DFT results

We ran r2SCAN+rVV10 on the band of the bend of AsH bonded to Al and C (mixed with the skeletal bend at C bonded to As and three C; the lower in wavenumber of 2 such; one mode per cell) at the reacting site after the step AsH2C(CH3)3(g) → AsHC(CH3)3* + H* (at two bonded surface atoms (bare Al and bare As)) on clean AlAs(110) (cell area 1.4 nm²) (remark: the product may have lower forms) and found that its contribution of the assigned motion to the band is 64 %.

When the band of the rock of CH3 bonded to C (mixed with the skeletal bend at N bonded to two C and Hf; skeletal bend at Hf bonded to three N and O; the 3rd highest in wavenumber of 3 such; one mode per cell) at the reacting site after the step O-H* + Hf(NEtMe)4 → O-Hf(NEtMe)3* + HNEtMe on silicon (100)-(2×1) surface with one OH group and one hydrogen atom per dimer and the groups lined up on one side of the row (cell area 1.2 nm²) is calculated with r2SCAN+rVV10 (remark: the product may have lower forms), the contribution of the assigned motion to the band is 25 %.